DFT results

scalar-relativistic r2SCAN predicts that the N + Pd system (two neutral atoms in free space) (for the lowest-energy unrestricted determinant found) has a net number of unpaired spins (1.1 Å apart) of 3, a net number of unpaired spins (1.2 Å apart) of 3, a net number of unpaired spins (1.3 Å apart) of 3, a net number of unpaired spins (1.4 Å apart) of 3, a net number of unpaired spins (1.5 Å apart) of 3 and a net number of unpaired spins (1.6 Å apart) of 3. HSE06 ΔSCF on r2SCAN+rVV10 geometries gives a Cl atom (bonded to Si) of intact adsorbed SiCl4 on HfO2(-111) (monoclinic, hydroxylated, 2.3 terminal OH nm⁻² + 2.3 bridging OH nm⁻²) (0.76 nm⁻² coverage) (remark: its lab check passed, but had no case like this; at best metastable, as a reacted form is lower) a core-level Cl 2p3/2 binding energy (from the vacuum level of the adsorbate-free surface, calibrated to one measured line) of 204.90 eV.